amorphous SiO₂ film surface with an areal OH density of 4.1/nm², reaction O-[C5H13O2Si]* + Ru(EtCp)2 → O-Ru(EtCp)* + [C5H13O2Si]EtCp (Ru(EtCp)2 = bis(ethylcyclopentadienyl)ruthenium) at a full inhibitor layer of trimethoxy(propyl)silane (bound by Si(nPr)(OMe)3 + H* → SiC5H13O2* + CH4O; 2.8 per nm²), less one molecule per cell,, cell footprint 1.45 nm², gas pressure set to 10 Pa
functional: transition-state theory on HSE06-D3(BJ)//r²SCAN+rVV10
remark: not checked against measurements; from a constrained structure, not a true saddle; one patch of a glass that a learned potential made; the slab has a lower form; with estimated vibrations
log10 of the rate constant of the reaction from the adsorbed state in s⁻¹ (250 °C): -41.3

the gas-phase dissociation Zn(NH2)2 → Zn(NH2) + NH2
functional: r²SCAN-D4//ωB97X-D3(BJ)
remark: not checked against measurements
bond dissociation energy at 0 K: 3.44 eV

amorphous InGaZnO4, reaction Zn-O + H2O → Zn-OH + H-O of one molecule with one Zn-O bond, at one 1.97 Å bond picked for a low transition state, with the attacked Zn bonded to 4 O, and the leaving O to 2 Zn and 2 In at angles of 84°, 113° and 166° to the bond
functional: r²SCAN+rVV10
remark: barely checked against measurements; a learned potential made the glass; other bonds change too; probably about 0.2 eV too low, to judge by coupled cluster on molecules; the search is unsure in glasses with a metal; the attacked bond doesn't fully break
transition-state energy (relative to the free gas and the empty glass): -0.14 eV

amorphous multicomponent oxide with In, Ga and Zn cations in a mole ratio of 2:1:1, O atom (bonded to 1 In, 1 Ga and 1 Zn; 2.94 Å from the defect) at an O vacancy holding one H (charge -1; as H on metal; the missing O was bonded to 2 In and 2 Zn; nearest metals Zn at 1.5 Å, Zn at 2.1 Å, In at 2.5 Å, In at 2.5 Å and In at 2.9 Å)
functional: HSE06 on r²SCAN geometries
remark: such values missed their lab check; a learned potential made the glass; it may ionize in a larger cell; metals trap two of the electrons, and in HSE06 such forms are almost never as stable as charge +1; includes a lasting rearrangement of the glass
quadrupole coupling C_Q of ¹⁷O: 5.46 MHz

monoclinic HfO2 (P21/c), interstitial H next to interstitial N, net spin 1 μB at charge +1 and 0 μB at charge 0, in a metastable form at charge +1
functional: r2SCAN
remark: one charge is never the lowest (negative U); such energies were too low in their lab check
vertical emission energy if radiative (electron capture at charge +1): 2.32 eV

(2×1)-reconstructed Si(100) surface with each dimer capped by one NH₂ and one H and all NH₂ on the same side of the row, gain peak (mostly the antisymmetric deformation of CH3 bonded to Si) in the infrared difference spectrum (after less before, reacting groups only, field normal to the surface, 20 cm-1 line width) of the step N-H* + SiMe3(NMe2) → N-SiMe3* + HNMe2, simulation cell of 1.2 nm²
functional: r²SCAN+rVV10
remark: not checked against measurements; this method's intensities are noisy on Si and Ge, and weak ones by twofold or more; the product may have lower forms
infrared intensity gained (per cell, as that of one line of the same height): 9.4 km/mol

the reaction Ru(cymene)(tmm)(g) + 9 H2(g) + 3 NH3(g) → Ru(s) + 3 HCN(g) + 11 CH4(g), cymene: p-cymene, tmm: trimethylenemethane
functional: ωB97M(2) with measured sublimation enthalpies
remark: the same calculation in ωB97M-V missed its lab check
reaction enthalpy at 298 K: -4.51 eV

β-Si₃N₄ (P6₃/m), substitutional arsenic impurity at the silicon site (As_Si), M_tot = 1 μ_B at q = -2, M_tot = 0 μ_B at q = -3
functional: r2SCAN
remark: it has rearranged away from the named sites; one charge is never the lowest (negative U); such values missed their lab check
relaxation energy (charge -2, from the geometry of charge -3): 1.16 eV
Huang Rhys factor (charge -2, from the geometry of charge -3): 29
effective phonon energy (charge -2, along the -2/-3 configuration coordinate): 34 meV
relaxation energy (charge -3, from the geometry of charge -2): 1.11 eV
Huang Rhys factor (charge -3, from the geometry of charge -2): 28
effective phonon energy (charge -3, along the -2/-3 configuration coordinate): 34 meV

gaseous AlH2(SiH3)⁺, doublet, cation of: dihydrido(silyl)aluminium
functional: ωB97X-D3(BJ)
zero-point energy: 0.969 eV
lowest harmonic wavenumber: 45 cm-1
highest harmonic wavenumber: 2323 cm-1

gaseous SnH(NMe2)2⁺, singlet, cation of: bis(dimethylamido)hydridotin
functional: ωB97X-D3(BJ)
zero-point energy: 4.699 eV

gas-phase reaction Al(CH3)3 + SiH(OSiH3)3 → Al(Si(OSiH3)3)(CH3)2 + CH4, second reactant: a molecular model of a hydride; surface modeled: silica
functional: PW6B95-D3(BJ)//ωB97X-D3(BJ)
remark: not checked against measurements
activation enthalpy at 298 K (from separated reactants, singlet path): 133.7 kJ/mol

adsorbed O atom on Ir(111) in the presence of preadsorbed ethylcyclopentadienyl (1.9 nm⁻²), A = 1.61 nm²
functional: optB88-vdW//rev-vdW-DF2
remark: the same calculation in rev-vdW-DF2 missed its lab check on clean surfaces; the clean surface's cell may differ in width
change in adsorption energy from the clean surface (positive if weaker): -0.03 eV

Cl-transfer step from adsorbed MoOCl to the Mo(110) surface, MoOCl* → MoO* + Cl*
functional: harmonic transition-state theory on RPBE//rev-vdW-DF2
log10 of the forward rate constant in s⁻¹ (200 °C): 7.9
log10 of the forward rate constant in s⁻¹ (300 °C): 8.7
log10 of the forward rate constant in s⁻¹ (400 °C): 9.3
log10 of the backward rate constant in s⁻¹ (300 °C, per site at unit coverages): 10.9

4H-SiC (P6₃mc), substitutional vanadium impurity at the silicon site, 4H polytype, quasi-cubic Si site, q = -1, spin moment 2 μB, defect density 1e20 cm⁻³, without phonon-carrier scattering
functional: PBEsol (partly with r²SCAN force constants) + T-matrix and Boltzmann transport
remark: the same calculation in r2SCAN missed its lab check on dopants that give free carriers; leaves out scattering by the defect's spin or reorientation; from a small supercell, whose images affect the defect strongly; sensitive to a small gap between the defect's levels
mean phonon-defect scattering rate from the mass change alone (2 THz): 0.059 ns⁻¹
mean phonon-defect scattering rate from the mass change alone (3 THz): 0.34 ns⁻¹
mean phonon-defect scattering rate from the mass change alone (4 THz): 1.3 ns⁻¹
mean phonon-defect scattering rate from the mass change alone (6 THz): 15 ns⁻¹
mean phonon-defect scattering rate from the mass change alone (8 THz): 70 ns⁻¹
mean phonon-defect scattering rate from the mass change alone (12 THz): 34 ns⁻¹

diffusion of the Al vacancy along the coincidence interface of RuAl(110) with Ti-terminated TiN(111), 13:21 heterointerface supercell, azimuthal angle 11.3°, misfit strain of 1.7% and -1.2% accommodated in TiN
functional: RPBE
remark: the same calculation in r2SCAN missed its lab check; an idealized interface; not relaxed in its magnetic state
migration barrier in the easiest direction minus the bulk's: -0.12 eV
migration barrier in the easiest direction minus the bulk's, plus the segregation energy: -1.02 eV